{"compound": "CdSb2O6", "space_group": "P-31m", "method": "HSE", "net magnetization [Bohr magnetons per atom]": 0.0}
{"compound": "Hf5Sn2", "space_group": "Ibam", "method": "r2SCAN+rVV10", "net magnetization [Bohr magnetons per atom]": 0.0}
{"compound": "Sr3SbBr3", "space_group": "Pm-3m", "method": "r2SCAN+rVV10", "net magnetization [Bohr magnetons per atom]": 0.0}
{"compound": "TiTa6Mo5", "space_group": "P4/mmm", "method": "r2SCAN+rVV10", "net magnetization [Bohr magnetons per atom]": 0.0}
{"compound": "RbInTe2", "space_group": "I4/mcm", "method": "HSE06+D3", "net magnetization [Bohr magnetons per atom]": 0.0}
{"compound": "HfTi5C4", "space_group": "C2/m", "method": "r²SCAN", "net magnetization [Bohr magnetons per atom]": 0.0}
{"compound": "BaNd2S4", "space_group": "I-42d", "method": "r2SCAN+rVV10", "remark": "4f moments left out", "net magnetization [Bohr magnetons per atom]": 0.0}
{"compound": "PbBi2S4", "space_group": "Pnma", "method": "r²SCAN", "net magnetization [Bohr magnetons per atom]": 0.0}
{"compound": "BaSrMo2O6", "space_group": "Fm-3m", "method": "r²SCAN", "net magnetization [Bohr magnetons per atom]": 0.0}
{"compound": "double perovskite calcium orthotellurate", "method": "r2SCAN+rVV10", "net magnetization [Bohr magnetons per atom]": 0.0}
{"compound": "PtSbTe", "space_group": "P2_13", "method": "r²SCAN", "net magnetization [Bohr magnetons per atom]": 0.0}
{"compound": "Cu2SiTe3", "space_group": "Cc", "method": "r2SCAN+rVV10", "net magnetization [Bohr magnetons per atom]": 0.0}
{"compound": "Cu2Ga2TeSe3", "space_group": "C2", "method": "HSE", "net magnetization [Bohr magnetons per atom]": 0.0}
{"compound": "CaAu2Si", "space_group": "Cmcm", "method": "r²SCAN", "net magnetization [Bohr magnetons per atom]": 0.0}
{"compound": "Pd6Te", "space_group": "R-3m", "method": "r²SCAN", "net magnetization [Bohr magnetons per atom]": 0.0}
{"compound": "Zr10C9", "space_group": "C2/c", "method": "r²SCAN", "net magnetization [Bohr magnetons per atom]": 0.0}
{"compound": "Co2Ga2Ge", "space_group": "P-3m1", "method": "r²SCAN", "net magnetization [Bohr magnetons per atom]": 0.0}
{"compound": "orthorhombic lanthanum borate", "method": "r²SCAN", "net magnetization [Bohr magnetons per atom]": 0.0}
{"compound": "SrCaLaBiO6", "space_group": "Pc", "method": "HSE", "net magnetization [Bohr magnetons per atom]": 0.0}
{"compound": "SrBi2O6", "space_group": "P-31m", "method": "HSE06+D3", "net magnetization [Bohr magnetons per atom]": 0.0}
{"compound": "MnGa2", "space_group": "P4/mmm", "method": "r2SCAN+rVV10", "net magnetization [Bohr magnetons per atom]": 0.0}
{"compound": "MgRhP", "space_group": "Pnma", "method": "r2SCAN+rVV10", "net magnetization [Bohr magnetons per atom]": 0.0}
{"compound": "Na3AlP2", "space_group": "Ibam", "method": "r²SCAN", "net magnetization [Bohr magnetons per atom]": 0.0}
{"compound": "Hg2SnS4", "space_group": "I-42m", "method": "r2SCAN+rVV10", "net magnetization [Bohr magnetons per atom]": 0.0}